First-principles data

orthorhombic Y2Ga3 (Cmcm, No. 63) by r2SCAN -> bulk modulus 77 GPa
hexagonal Mn6Si2B (P-62m, No. 189) by r2SCAN -> density 6.12 g/cm³, energy above competing phases 38 meV/atom, cohesive energy 4.19 eV/atom, states at Fermi level 0.44 per eV per atom
monoclinic CsCo3O6 (001) surface (C2/m, No. 12) by r2SCAN -> ionization potential 2.57 eV
YMoO3 (Pnma) by r2SCANh -> theoretical least direct gap 2.53 eV, density 6.38 g/cm³
triclinic CsHg2Br4 (P1, No. 1) by AMSET (on r2SCAN's bands) -> mobility of electrons in the photodiode 5.4 cm²/(V s), mobility of holes in the photodiode 0.6 cm²/(V s)
monoclinic KSeO2F (P21/m, No. 11) by r2SCAN+rVV10 -> magnetic moment 0.00 μB/atom
BaPdS2 (Cmcm) by HSE06 -> theoretical band gap 1.19 eV
hexagonal SiO2 (11-20) surface (P6222, No. 180) by r2SCAN -> ionization potential 8.12 eV [experimental value: SiO2 (amorphous): ionisation energy = 9.4 eV]